Formula	System	Method	Remark	Electric quadrupole coupling constant C_Q of the O-17 nucleus [MHz]
a-InGaZnO4 obtained at a quenching rate of 3 K ps⁻¹	O atom (bonded to 3 In and 1 Ga at 1.89 to 2.31 Å), defect-free, quenched sample 5	LAK on r²SCAN geometries	such values missed their lab check; a learned potential made the glass	2.75